Simulation summary

At the HSE06 on r²SCAN geometries level, an O atom (bonded to 2 In, 1 Ga and 1 Zn; to 2 In and 1 Zn without the defect; 3.97 Å from the defect) at interstitial H (charge -1; as H on metal; nearest metals Zn at 1.6 Å, In at 2.0 Å, Zn at 2.5 Å, Zn at 2.5 Å and Ga at 3.0 Å) in amorphous InGaZnO4 (remark: such values missed their lab check; a learned potential made the glass; usually not the lowest form at this charge; the sign means little, as η is near 1) shows a C_Q(¹⁷O) of 2.05 MHz.